Calculated properties

substitutional Sb at the Si site near the interface between SiO₂ and the polar faces of 4H-SiC, SiC side of interface 2 between C-face 4H-SiC(0001̄) and SiO₂, depth 1.3 Å, site with bonds to 4 C by DFT-r2SCAN (remark: one site in one model; one charge is only metastable; the same calculation in HSE06 missed its lab check) → transition level above valence band of 4H-SiC (+1/0) 3.06 eV
interstitial carbon close to the interface of Al₂O₃ with the (0001) face of 4H-SiC, 0.6 Å deep in amorphous Al₂O₃, counted from interface 2 (C face (0001̄) of 4H-SiC), coordinated by 1 C and 1 O at charge +2, by 1 Al, 1 C and 1 O at charge -4 by TASK (remark: one site in one model; a metastable level in HSE06; the same calculation in HSE06 missed its lab check) → transition level above valence band of 4H-SiC (+2/+1) 0.51 eV